Computed values

* amorphous In-Ga-Zn-O (In:Ga:Zn = 4:1:1), In atom (neighbours O at 2.10, 2.12, 2.13, 2.15, 2.33 and 2.51 Å; nearest metal Ga at 3.09 Å; 3.2 Å from the defect) at interstitial H (charge +1; as a hydroxyl; nearest metals Ga at 2.4 Å, In at 2.6 Å, In at 2.6 Å, In at 2.9 Å and Ga at 3.2 Å): r2SCAN (remark: such values missed their lab check, which had only other elements; a learned potential made the glass) C_Q(¹¹⁵In) -142 MHz, quadrupole asymmetry parameter η 0.87